Simulation summary

Calculations on Hf<sub>3</sub>Zr<sub>9</sub>Mo<sub>3</sub>C<sub>13</sub>F<sub>2</sub> [P1, No. 1] (distant pair) with r2SCAN meta-GGA yield a minimum F–F separation of 5.740 Å.